epsilon-cobalt monosilicide / HSEsol / computed energy gap 0.00 eV
aluminum nitride / HSEsol / computed energy gap 5.51 eV; vs observed: band gap = 6.2 eV (wurtzite, 300 K, direct)